[HISS] an O vacancy near the interface of amorphous Y2O3 on amorphous SiO2, 2.7 Å into the amorphous Y2O3 from interface 1, at a site bonded to 4 Y (remark: one site in one model; a metastable level in HSE06; a nearby site is lower; a lower state of another sort isn't counted; the same calculation in HSE06 missed its lab check): thermodynamic charge-state transition energy (+1/0) measured from the valence band top of amorphous Y2O3 = 4.13 eV